Computed values

At the PBEsol+DMFT level, LiLuNiSn [F-43m] shows a maximum dynamically screened moment of a d shell in the paramagnetic state of 0.000 Bohr magnetons and a max. instantaneous d moment of 0.980 Bohr magnetons.
According to PBEsol, WFePt6 [P4/mmm] has a cell volume per atom of 15 Å³/atom.
According to SevenNet-0 (machine-learned potential), Sn5Si8C [R3m] (remark: doubtful: it relaxed to a cell whose proportions differ from the given one's by over 8%) has an elastic tensor component C44 of 16.35 GPa, a polycrystalline Poisson's ratio ν (Hill average) of 0.365, an empirically predicted hardness HV of 2.530 GPa, a polycrystalline P-wave velocity of 4.319 km/s, a transverse wave speed cT in a polycrystalline solid of 1.989 km/s and an elastic-constant Debye temperature TD of 233.7 K.
At the PBEsol+DMFT level, CrCoFe6 [I4/mmm] shows a computed electronic band gap of 0.0 eV.
At the r2SCAN level, Ta8AlP3 [P422] shows a cell volume per atom of 16 Å³/atom.
According to MACE-MPA-0 (machine-learned potential), Bi12ZrO20 [I23] has a cell volume per atom of 17 Å³/atom.
At the PBEsol level, Ba2PtCuSb2 [P-6m2] shows a cell volume per atom of 29 Å³/atom.
According to rev-vdW-DF2, ordered Sn0.5Si1.5O3 [R3] (R3 configuration, 50% heteroatomic pairs) has an energy per atom referenced to the R3-ordered phase with 46% unlike pairs of -216.3 meV per atom.
At the PET-MAD-S 1.6 (machine-learned potential) level, CdSn4Se5 [I4/mmm] shows a formation energy per atom of -0.5 eV atom⁻¹.
According to PET-MAD-S 1.6 (machine-learned potential), La6PAs5 [C2/m] has a GH of 45.01 GPa, an E_Hill of 108.5 GPa, a polycrystalline Poisson's ratio ν (Hill average) of 0.205, a polycrystalline P-wave velocity of 4.511 km/s, a transverse wave speed cT in a polycrystalline solid of 2.749 km/s and an elastic-constant Debye temperature TD of 295.0 K.
According to SevenNet-l3i5 (machine-learned potential), K2SeF2Cl4 [I4/mmm] has a formation energy per atom of -1.5 eV atom⁻¹.
According to HSE06, IrCo3 [Imm2] has a D(E) averaged from about 0.2 eV below to about 0.2 eV above EF of 0.365 states/eV per atom, a spin polarization P close to the Fermi level of -21.11 % and a maximum local spin moment of 2.100 Bohr magnetons.